Simulation summary

1. Ca2InN [Cmcm], wavelength: 633, thickness: 10: DFT-PBEsol volume-normalized absorption cross-section of a small spherical particle in water, averaged over λ = 400–700 nm 21.5 μm² per μm³, volume-normalized absorption cross-section of a small spherical particle in water, averaged over λ = 700–1350 nm 5.7 μm² per μm³, imaginary part of the interband dielectric function averaged over 800–2500 nm 18.3
2. Cr2TiTe4 [C2/m]: DFT (r2SCAN) volume-normalized absorption cross-section of a small spherical particle in water, averaged over λ = 400–700 nm 12.4 μm² per μm³
3. Ca2MgPd2 [Immm], wavelength: 633, thickness: 10: DFT-PBEsol volume-normalized absorption cross-section of a small spherical particle in water, averaged over λ = 400–700 nm 31.9 μm² per μm³, volume-normalized absorption cross-section of a small spherical particle in water, averaged over λ = 700–1350 nm 6.7 μm² per μm³, imaginary part of the interband dielectric function averaged over 800–2500 nm 26.2